Computed values

At the PBEsol+D3(BJ) level, the (100) facet of Al1 In2 Sb3 (I-4m2, no. 119) (9.1 Å film) shows an E$_{vac}$ − E$_{VBM}$ of 4.6 eV.